## CF2 adsorbed on silicon (100)-(2×1) with one NH2 and one H on every dimer, the NH2 groups lined up on the same side of the row, molecularly adsorbed at 0.85 per nm²
rev-vdW-DF2//r2SCAN+rVV10 results
remark: not checked against measurements; at best metastable, as a reacted form is lower in r2SCAN+rVV10
energy of adsorption, negative when adsorption is favorable: -0.75 eV

## BuOH adsorbed on Ru(0001), with a quarter layer of O in hcp hollows (2×2), coverage 0.99 per nm², intact
r2SCAN+rVV10 results
remark: not checked against measurements
energy of adsorption, negative when adsorption is favorable: -1.41 eV

## NF3 adsorbed on hydroxylated monoclinic ZrO2(-111), with 4.5 bridging OH per nm², coverage 0.75 per nm², intact
r2SCAN+rVV10 results
remark: not checked against measurements; at best metastable, as a reacted form is lower in r2SCAN+rVV10
energy of adsorption, negative when adsorption is favorable: -0.46 eV

## SiMe3(OMe) adsorbed on hydroxylated monoclinic HfO2(-111), with 2.3 terminal OH and 2.3 bridging OH per nm², molecularly adsorbed at 0.76 per nm²
rev-vdW-DF2//r2SCAN+rVV10 results
remark: not checked against measurements; at best metastable, as a reacted form is lower in r2SCAN+rVV10
energy of adsorption, negative when adsorption is favorable: -1.10 eV